[r2SCAN+rVV10] Pd3VSe4 [P-43m]: 4d-projected local density of states at the Fermi level per eV per palladium atom = 0.95, 3d-projected local density of states at the Fermi level per eV per vanadium atom = 1.15, 4p-projected local density of states at the Fermi level per eV per selenium atom = 0.83
[r²SCAN] CaLa2Pd2 [P4/mbm]: elastic tensor component C11 = 59.3 GPa, elastic tensor component C12 = 53.9 GPa, elastic tensor component C13 = 48.2 GPa, elastic tensor component C33 = 81.0 GPa, elastic tensor component C44 = 16.3 GPa, elastic tensor component C66 = 18.3 GPa
[r²SCAN] La4 Mg3 Rh2 [#10]: ε_2 at 0.5 eV excluding the intraband (Drude) term = 83, ε_2 at 0.75 eV excluding the intraband (Drude) term = 48, ε_2 at 1 eV excluding the intraband (Drude) term = 36, ε_2 at 1.25 eV excluding the intraband (Drude) term = 27, ε_2 at 1.5 eV excluding the intraband (Drude) term = 22, ε_2 at 2 eV excluding the intraband (Drude) term = 18
[r²SCAN] Nb3 S6 V1 [#182]: d ln M/d ln V = 0.87, hydrostatic bulk modulus = 97.0 GPa
[r²SCAN] Ba3Cu4P4 [P-3m1]: V/N = 21.9 Å³/atom
[r²SCAN] Ag3 Pd1 Sr1 [#11]: density of states at the Fermi level = 0.30 per eV per atom
[HSE06] BaSb2Te4 [Fdd2]: calculated energy band gap = 1.41 eV
[r²SCAN] Ba2 Bi1 Ir1 O6 [#225]: ⟨q_Bader⟩(Ba) = 1.60 e, ⟨q_Bader⟩(Bi) = 2.01 e, ⟨q_Bader⟩(Ir) = 2.02 e, ⟨q_Bader⟩(O) = -1.20 e
[r²SCAN] Ag1 S4 Sb1 Sc1 [#74]: S 3p orbital occupancy per atom = 4.7, centroid of the occupied S 3p PDOS (E_F = 0) = -3.04 eV
[r²SCAN] ordered Sr0.5Ca0.5Sn [#123]: spectral width of the hyperbolic regime = 0.09 eV, ⟨ε_2^inter⟩ (800–2500 nm) = 16
[r²SCAN] Ca2 Ir1 Sn2 [#12]: formation energy from the elements = -0.69 eV per atom
[r²SCAN] Co1 Pd7 [#139]: 3d-projected local density of states at the Fermi level per eV per cobalt atom = 1.11, 4d-projected local density of states at the Fermi level per eV per palladium atom = 0.90
[r²SCAN] Sb1 Sn1 Zr1 [#129]: mean Bader basin volume V_Bader of Zr = 16.1 Å³, mean Bader basin volume V_Bader of Sn = 25.0 Å³, mean Bader basin volume V_Bader of Sb = 30.9 Å³
[r²SCAN] Cu2 Ge2 La1 Y1 [#164]: electric field gradient V_zz at Cu = 7.55 ×10²¹ V/m², asymmetry parameter η of the Cu EFG tensor = 0.00, Cu NQCC (absolute value) = 40.2 MHz, Cu NQR frequency ν_NQR (highest line) = 20.1 MHz, electric field gradient V_zz at Ge = -0.54 ×10²¹ V/m², asymmetry parameter η of the Ge EFG tensor = 0.00
[r²SCAN] Cu1 Li1 O2 Se2 U2 [#115]: nearest-neighbour bond length d(U–O) = 2.36 Å, nearest-neighbour bond length d(Cu–Se) = 2.50 Å, nearest-neighbour bond length d(Li–Se) = 2.50 Å
[r2SCAN + SOC] Ba1 Bi1 Se3 [#19]: valence-band spin splitting Δ_v = 3 meV, spin splitting of the conduction band = 54 meV, spin-splitting coefficient α_CB = 0.61 eV Å
[r2SCAN+U] cubic KCoF3: elastic tensor component C11 = 150 GPa, elastic tensor component C12 = 48.2 GPa, elastic tensor component C44 = 33.3 GPa
[r²SCAN] TlBa2CuO5 (Tl-1201): electric field gradient V_zz at Cu = -10.1 ×10²¹ V/m², asymmetry parameter η of the Cu EFG tensor = 0.00, Cu NQCC (absolute value) = 53.5 MHz, Cu NQR frequency ν_NQR (highest line) = 26.7 MHz
[r²SCAN] PtAu2Al6 [Immm]: DOS at E_F with SOC = 0.33 per eV per atom
[r²SCAN] Co2 Fe1 Zr1 [#166]: nearest-neighbour bond length d(Fe–Co) = 2.40 Å, nearest-neighbour bond length d(Zr–Co) = 2.81 Å, nearest-neighbour bond length d(Zr–Fe) = 2.85 Å
[r²SCAN] Au1 La1 Zn11 [#12]: density of states at the Fermi level = 0.25 per eV per atom
[r²SCAN] Sr2CuS3 [Immm]: ε_2 at 0.5 eV excluding the intraband (Drude) term = 0.00, ε_2 at 0.75 eV excluding the intraband (Drude) term = 0.02, ε_2 at 1 eV excluding the intraband (Drude) term = 0.46, ε_2 at 1.25 eV excluding the intraband (Drude) term = 0.45, ε_2 at 1.5 eV excluding the intraband (Drude) term = 0.36, ε_2 at 2 eV excluding the intraband (Drude) term = 0.74
[r2SCAN shifted to the HSE06 gap] Bi1 O7 Y3 [#63]: E_onset (direct absorption, α = 1/μm) = 3.23 eV, calculated offset of the absorption onset above the band gap = 0.35 eV, E_onset (direct absorption, α = 10/μm) = 3.86 eV, optical absorption coefficient for vertical transitions at a wavelength of 589 nm = 0.00 per μm, theoretical maximum power conversion efficiency of a 0.5 μm thick solar cell from direct absorption = 2.4 %
[HSE06] O7 P2 V1 [#43]: maximum absolute local magnetic moment on V (atomic-sphere integration) = 0.71 μB, maximum absolute local magnetic moment on O (atomic-sphere integration) = 0.12 μB